Simulation summary

Within transition-state theory with Eckart tunneling on CCSD(T)//ωB97X-D3(BJ), the gas-phase protolysis NbCl5 + PH3 → Nb(PH2)Cl4 + HCl (remark: the same calculation in ωB97M-V missed its lab check on rates; its basis overbinds saddles with such heavy atoms, so the barrier is probably too low) is found to have a log10 of the rate constant in cm³ molecule⁻¹ s⁻¹ (100 °C, high-pressure limit) of -25.6, a log10 of the rate constant in cm³ molecule⁻¹ s⁻¹ (200 °C, high-pressure limit) of -23.0, a log10 of the rate constant in cm³ molecule⁻¹ s⁻¹ (300 °C, high-pressure limit) of -21.3 and a log10 of the rate constant in cm³ molecule⁻¹ s⁻¹ (400 °C, high-pressure limit) of -20.0.
the gas-phase dissociative ionization e⁻ + CoCp(vtms) → CoCp⁺ + SiMe3(vinyl) + 2 e⁻ (vtms: vinyltrimethylsilane) was studied in B2GP-PLYP-D3(BJ)//ωB97X-D3(BJ) (remark: not checked against measurements; spin-contaminated), where its thermochemical threshold energy at 0 K equals 8.56 eV.
rock salt ZnO with Se on 4.17% of the anion sites (variable-cell relaxation to zero stress, Zn48O46Se2 supercell) was studied in r²SCAN+rVV10, where its effective coordination number of Zn equals 5.7, its mean bond length of Zn equals 2.138 Å, its effective coordination number of O equals 5.8, its mean bond length of O equals 2.132 Å, its effective coordination number of Se equals 6.0 and its mean bond length of Se equals 2.383 Å.
Within r²SCAN, Sb_Hf in zircon-type hafnium silicate (total magnetic moment 1 μB for q = 0 and 0 μB for q = -1) (remark: one charge is never the lowest (negative U); such values missed their lab check) is found to have a relaxation energy (charge 0, from the geometry of charge -1) of 1.04 eV, a Huang Rhys factor (charge 0, from the geometry of charge -1) of 18, an effective phonon energy (charge 0, along the 0/-1 configuration coordinate) of 49 meV, a relaxation energy (charge -1, from the geometry of charge 0) of 1.14 eV, a Huang Rhys factor (charge -1, from the geometry of charge 0) of 20 and an effective phonon energy (charge -1, along the 0/-1 configuration coordinate) of 49 meV.
Within harmonic transition-state theory on rev-vdW-DF2, the elementary step Al(C2H5)3F* → Al(C2H5)3* + F* at the Al/Ru-terminated (110) surface of RuAl (remark: this method missed its lab check on barriers; a bond is so stretched that an adsorbate may be little more than its pieces) is found to have a log10 of the forward rate constant in s⁻¹ (200 °C) of 9.6, a log10 of the forward rate constant in s⁻¹ (300 °C) of 10.2 and a log10 of the forward rate constant in s⁻¹ (400 °C) of 10.6.
Within DD-r²SCAN, Mn on Zr's site in monoclinic ZrO2 (space group P21/c) (net spin 4 μB at charge -1 and 5 μB at charge -2) (remark: the host also self-traps holes; such barriers missed their lab check, and real ones can be far lower) is found to have a Marcus capture barrier (hole capture at charge -2) of 0.36 eV.
Within HSE06-D3(BJ)//r²SCAN+rVV10, the etch step (*Si)2(*SiCl)SiCl + ClF3(g) → (*Si)2SiClF + *SiCl(ClF2) (ClF3 breaking the Si-Si dimer bond) on chlorine-passivated Si(100)-2×1 surface with one chlorine atom on each dimer atom (cell area 1.18 nm²) (remark: its k-points omit Γ, so the gap may be too wide) is found to have a calculated gap of the thin slab with its surface states (before the step) of 1.95 eV, a highest occupied level of the slab (before the step, relative to vacuum) of -6.55 eV, a lowest unoccupied level of the slab (before the step, relative to vacuum) of -4.60 eV, a calculated gap of the thin slab with its surface states (after the step, with any gaseous product gone) of 1.97 eV, a highest occupied level of the slab (after the step, with any gaseous product gone, relative to vacuum) of -7.38 eV and a lowest unoccupied level of the slab (after the step, with any gaseous product gone, relative to vacuum) of -5.41 eV.
Within DFT-LDA, P42/nmc-phase Hf0.5Zr0.5O2 whose cation sites are 3.12% Ba and whose O sites are 1.56% vacant, the vacancies compensating the dopant (0% biaxial strain relative to the polar phase's (111) plane, lowest-energy orientation for this phase, one Zr16Hf15BaO63 SQS cell) (remark: the same calculation in r2SCAN+rVV10 missed its lab check; the tetragonal cell is distorted, and is tetragonal only on average) is found to have an energy relative to the polar Pca21 film of 27.5 meV per formula unit.
Within LAK on r²SCAN geometries, an O atom (bonded to 4 In at 2.09 to 2.33 Å) in a-InGaZnO (In:Ga:Zn = 10:1:1) (quenched, defect-free, sample ID 5) (remark: such values missed their lab check; a learned potential made the glass) is found to have a quadrupole coupling C_Q of ¹⁷O of -2.09 MHz.
Mn on Al's site in AlSb (space group F-43m) (charge -1, 5 unpaired electrons, no free-carrier scattering, 1e20 defects/cm³) was studied in PBEsol (partly with r²SCAN force constants) + T-matrix and Boltzmann transport (remark: the same calculation in r2SCAN missed its lab check on dopants that give free carriers; the defect's scattering is probably a little low; leaves out scattering by the defect's spin or reorientation), where its mean phonon-defect scattering rate (0.5 THz) equals 0.073 ns⁻¹, its mean phonon-defect scattering rate (1 THz) equals 2.4 ns⁻¹, its mean phonon-defect scattering rate (1.5 THz) equals 70 ns⁻¹, its mean phonon-defect scattering rate (2 THz) equals 46 ns⁻¹ and its mean phonon-defect scattering rate (3 THz) equals 12 ns⁻¹.
The etch step (*N)2(*NH)SiBr + HF(g) → (*N)2(*NH)SiF + HBr(g) (HF replacing Br) on (0001) face of beta-Si3N4 carrying 6.0 NH2 and 6.0 NH groups per square nanometer (cell area 1.50 nm²) was studied in rev-vdW-DF2//r²SCAN+rVV10 (remark: not checked against measurements), where its adsorption energy before reaction (negative if bound) equals -0.77 eV.
Within rev-vdW-DF2, a 5-atom Zn cluster on α-cristobalite SiO2(101) with 4.9 F per nm² (unreacted with the surface) (remark: the same calculation in r2SCAN+rVV10 missed its lab check; a larger cell may hold a lower, longer shape; the flat form isn't level) is found to have an energy of the heaped or upright form less the flat-lying form of -0.32 eV.
Within HSE, the S_N–V_Ga pair in hexagonal gallium nitride (lowest-energy structure taken separately for each charge) (remark: not checked against measurements) is found to have a change in formation energy at a hydrostatic volume change of -1.5% (charge 0) of 169 meV, a change in formation energy at a hydrostatic volume change of +1.5% (charge 0) of -181 meV, a change in formation energy at -2% biaxial strain in the (001) plane (charge 0) of 285 meV, a change in formation energy at +2% biaxial strain in the (001) plane (charge 0) of -380 meV, a change in formation energy at -1% strain under uniaxial stress along [100] in the most favourable orientation (charge 0) of 22 meV and a change in formation energy at +1% strain under uniaxial stress along [100] in the most favourable orientation (charge 0) of -78 meV.
One impact of a neutral 8 eV He atom on bare W(100) surface (0° off-normal, 0 K slab, initial line of flight 1.29 and 1.64 Å from two W atoms of the top layer, depth z positive into the slab from the outermost host atom) was studied in r²SCAN molecular dynamics (remark: one trajectory, not a mean), where its depth of the projectile (at 26.4 fs) equals -0.21 Å, its depth of the projectile (at 31 fs) equals -0.39 Å, its depth of the projectile (at 35.5 fs) equals -0.74 Å, its depth of the projectile (at 39.9 fs) equals -1.36 Å, its depth of the projectile (at 43.6 fs) equals -2.00 Å and its depth of the projectile (at 50.6 fs) equals -3.28 Å.
Within RPBE ΔSCF on r²SCAN+rVV10 geometries, a surface Ti atom (bonded to 5 N, and to C of the adsorbate; 0.1 Å below the adsorbate-free surface's top heavy atom; one of 2 alike) beside intact adsorbed CF on clean (100)-oriented TiN surface (areal coverage of 0.86 per square nanometer) (remark: its lab check passed, but had no case like this; its calibration, in a metal, may not carry over; at best metastable, as a reacted form is lower) is found to have a core-level Ti 2p3/2 binding energy (from the Fermi level, calibrated to one measured line) of 454.82 eV.
Within HSE, K on Zn's site in MgZnSe2 (space group P-4m2) (an ordered alloy) is found to have a distance from the K atom to its nearest neighbour, Se (charge +1) of 2.95 Å, a displacement of the K atom from the lattice site (charge +1) of 1.69 Å, a distance from the K atom to its nearest neighbour, Se (charge 0) of 2.98 Å, a displacement of the K atom from the lattice site (charge 0) of 0.44 Å, a distance from the K atom to its nearest neighbour, Se (charge -1) of 2.93 Å and a displacement of the K atom from the lattice site (charge -1) of 0.06 Å.
The etch step *Ga + *OH + HF(g) + HF(g) → *Ga-F + HF(g) + H2O(g) (HF turning OH into H2O, with a second HF as the proton's relay) on hydroxylated (010) surface of β-Ga2O3, with terminal and bridging OH at 5.8 and 5.8 nm⁻² respectively (cell area 1.37 nm²) was studied in RPBE//r²SCAN+rVV10 (remark: not checked against measurements; a better way to the gas may need less; a higher saddle may lie on the way; the saddle covers only a later part of the step), where its overall barrier (largest rise from any state to a later one, desorption included) equals 1.11 eV.
Within HSE, the Ca_Al–Li_Al pair in wurtzite aluminum nitride (space group P6_3mc, #186) (charge 0, spin 1/2, about C1 symmetry, nucleus: Li with 4 N at 1.87 to 2.04 Å, part of the defect, 2.04 Å from the atom with the most spin) is found to have an isotropic ⁷Li hyperfine coupling a of -4.91 MHz, an axial ⁷Li hyperfine coupling b (A∥ = a + 2b) of -2.40 MHz, a net spin on the atom (in its Voronoi cell) of 0.046 electrons and a net p spin on the atom (in its PAW sphere) of 0.004 electrons.
A vanadium-for-Si substitution in orthorhombic disilicon dinitride oxide (space group Cmc2_1, #36) (total magnetic moment 2 μB for q = -1 and 3 μB for q = -2) was studied in r²SCAN (remark: one charge would lose its carrier to a band; the carrier changes its orbital on the way; such barriers missed their lab check, and real ones can be far lower), where its classical capture barrier from the configuration-coordinate curves (electron capture at charge -1) equals 0.26 eV and its Marcus capture barrier (electron capture at charge -1) equals 0.25 eV.
Si3Ge in the P-4m2 structure with 6.25% substitution of Ge by Be (7.5×10²⁰ cm⁻³) (ordered alloy, neutral dopants in a periodic supercell, undoped r2SCAN lattice parameters, without SOC) was studied in TASK on r²SCAN geometries (remark: not checked against measurements), where its Fermi level below the valence band edge (undoped host with as many holes in rigid bands) equals 0.479 eV and its density of states at the Fermi level (undoped host with as many holes in rigid bands) equals 5.3e+21 per eV per cm³.
HI* → H* + I* on PF3-precovered Mo(110) (3.6 PF3/nm²) (supercell area of 1.12 nm²) was studied in harmonic transition-state theory on rev-vdW-DF2 (remark: this method missed its lab check on clean surfaces' barriers; the saddle is mainly another motion than the bond's breaking), where its log10 of the forward rate constant in s⁻¹ (200 °C) equals 12.1, its log10 of the forward rate constant in s⁻¹ (300 °C) equals 12.2, its log10 of the forward rate constant in s⁻¹ (400 °C) equals 12.2 and its log10 of the backward rate constant in s⁻¹ (300 °C, per site at unit coverages) equals -8.1.
The Ca_Al–H_i pair in alpha-alumina (defect charge -1, electron spin 1/2, point symmetry ~C1) was studied in HSE (remark: this charge is never the stable one), where its net spin on all the Al atoms equals 0.02 electrons, its net spin on all the Ca atoms equals 0.00 electrons, its net spin on all the H atoms equals 0.66 electrons and its net spin on all the O atoms equals 0.32 electrons.
An In atom (bonded to 4 O; to 5 O without the defect; 2.76 Å from the defect) at an O vacancy (charge +2; the missing O was bonded to 1 In and 3 Zn; nearest metals Zn at 2.0 Å, Zn at 2.1 Å, Zn at 2.5 Å, In at 2.8 Å and In at 2.9 Å) in a-In-Zn-O (cation ratio In:Zn = 1:2) was studied in r²SCAN (remark: such values missed their lab check, which had only other elements; a learned potential made the glass; includes a lasting rearrangement of the glass), where its quadrupole coupling C_Q of ¹¹⁵In equals 209 MHz and its field-gradient asymmetry η equals 0.46.
Within r²SCAN ΔSCF on r²SCAN+rVV10 geometries, an N atom (bonded to 2 C and Hf; one of 2 alike) of intact adsorbed HfCp(NMe2)3 on pristine Al(111) (areal coverage of 0.91 per square nanometer) (remark: not checked against measurements; the hole is probably overscreened in this small cell; a charge-transfer final state, so the main line may lie higher) is found to have a core-level N 1s binding-energy shift (relative to N bonded to 2 C and Hf in gaseous HfCp(NMe2)3, a mean over 3 such atoms, after adding the adsorbate-free surface's work function) of 0.58 eV and a final-state (screening) part of the N 1s shift (relative to N bonded to 2 C and Hf in gaseous HfCp(NMe2)3, a mean over 3 such atoms, after adding the adsorbate-free surface's work function) of -1.17 eV.
Within RPBE//rev-vdW-DF2, the reaction Rh(EtCp)(cod)* + O* → Rh(cyclo[CH2CH2CHCHCH2CHCHCH])(EtCp)* + OH* on Rh(111) precovered with 7.6 O per nm² (1.57 nm² cell, cod: 1,5-cyclooctadiene) (remark: the layer has a lower arrangement that the search missed; the layer rearranges into a higher form than its reference, and a lower one may exist; the search may have missed a lower arrangement of the layer; it binds differently on the clean surface; the clean surface's cell may differ in width) is found to have an energy of the transition state less that on the clean surface, both relative to the gas of -0.25 eV.
the formation of Al(CH3CH(CH2)CH3)2Cl* and Ti(CH3)Cl2* from Al(CH3CH(CH2)CH3)2* and Ti(CH3)Cl3* on the Al termination of Al3Ti(110) was studied in RPBE//rev-vdW-DF2 (remark: this method puts whole depositions too far uphill), where its reaction energy (each species adsorbed separately) equals 0.41 eV.
An ordered monolayer of the phosphonic acid C11H26NO3P (R-PO(OH)2 → RPO3H* + ½ H2, R = 11-aminoundecyl) on pristine Ir(111) (5.24 × 10¹⁴ molecules/cm², 1 per cell) was studied in optB88-vdW on rev-vdW-DF2 geometries (remark: not checked against measurements; noisy by about 0.05 eV), where its work function of the uncoated surface equals 5.77 eV.
adsorbed COOH on Hf/N-terminated HfN(100) was studied in r²SCAN+rVV10//rev-vdW-DF2 (remark: the same calculation in rev-vdW-DF2 missed its lab check), where its formation energy (against H2O(g), CH4(g) and H2(g)) equals 0.50 eV.
Within rev-vdW-DF2, the surface reaction CCHCHCHCCHCHC* + O* ⟶ CCHCHCCCHCHC* + OH* on the Pt(111) slab (remark: not checked against measurements) is found to have a reaction energy (each species adsorbed separately) of 0.04 eV.
Within PBEsol on HSE06 geometries, the Ca_Hf–Cu_i pair in m-hafnium oxide (charge 0, spin 1/2, about C1 symmetry, nucleus: Ca with 7 O at 2.19 to 2.40 Å and 1 Cu at 2.52 Å, part of the defect, 2.52 Å from the atom with the most spin) (remark: the isotropic part lacks core polarization) is found to have an isotropic ⁴³Ca hyperfine coupling a of 1.26 MHz and an axial ⁴³Ca hyperfine coupling b (A∥ = a + 2b) of -0.10 MHz.
Within PBEsol ΔSCF on r²SCAN geometries, an O atom (bonded to 3 Zr at 2.09 to 2.11 Å; 2.8 Å from the defect's centre; 4.7 Å into the monoclinic ZrO2(010) from the electrode's outer plane) at interstitial O (4.3 Å into the monoclinic ZrO2(010) from the electrode's outer plane) in a stack of monoclinic ZrO2(010) between TiN(001) electrodes with 5.5 more O per nm² (remark: atoms' shifts narrowly missed their lab check; one small model of the interface; includes a wider rearrangement of the stack) is found to have a core-level O 1s binding-energy shift (relative to the same atom without the defect) of -0.40 eV, an initial-state part of the O 1s shift (relative to the same atom without the defect) of -0.41 eV and a final-state (screening) part of the O 1s shift (relative to the same atom without the defect) of 0.01 eV.
Within r²SCAN+rVV10, the ligand transfer F* + AlCl(CH3)2 → Cl* + AlF(CH3)2, which hands Cl to a top In atom (originally bonded to 3 O and 3 F) on fluorinated (111) surface of cubic bixbyite In2O3, 3.4 F atoms/nm² (1.78 nm² supercell) (remark: the reagent may bind far more strongly at the surface's O; the saddle may be that of another motion) is found to have a zero-point correction to the activation barrier (from the adsorbed state) of -0.01 eV.